{"formula": "initially bare anatase TiO2(001), after adsorbing 10.9 HCl per nm²", "case": "1.28 nm² cell", "xc": "r2SCAN+rVV10", "remark": "a rebuilt layer, which a real surface needn't reach; from a provisional projection; the starting surface has a lower form", "bond-averaged ICOHP before surface treatment for the retained back bonds to titanium of a raised surface oxygen atom binding 2 added H [eV]": -5.30, "mean ICOHP per surviving O–Ti back bond on the modified surface (lifted surface O bonded to 2 of the added H atoms) [eV]": -2.45}